Calculated properties

At the DFT-r2SCAN level, a Ga atom (bonded to 4 O; 3.32 Å from the defect) at an O vacancy holding two H (charge 0; as two H on metals; the missing O was bonded to 3 In and 1 Zn; nearest metals In at 2.1 Å, In at 2.3 Å, Zn at 2.3 Å, In at 2.4 Å and Zn at 2.9 Å) in amorphous InGaZnO4 (remark: not checked against measurements; a learned potential made the glass; includes a lasting rearrangement of the glass; with the core hole its sign may differ) shows an initial-state Ga 1s binding-energy shift (relative to its element's mean in the defect-free film) of -0.09 eV and an initial-state Ga 1s binding-energy shift (relative to the same atom without the defect) of -0.17 eV.